DFT results

An O atom (bonded to 1 In and 2 Ga at 1.81 to 2.15 Å) in low-density amorphous InGaZnO4 (5.53 g/cm³) (defect-free, quenched sample 7) was studied in r²SCAN with semicore states (remark: such values missed their lab check; a learned potential made the glass), where its ¹⁷O NMR quadrupolar coupling parameter C_Q equals 5.49 MHz.